{"formula": "Fe7Ru2Si9", "sg": "P-3m1", "case": "element: Fe", "xc": "r2SCAN", "⁵⁷Fe Δδ_IS (max − min over sites) [mm/s]": 0.08, "ΔE_Q(⁵⁷Fe) [mm/s]": 0.10}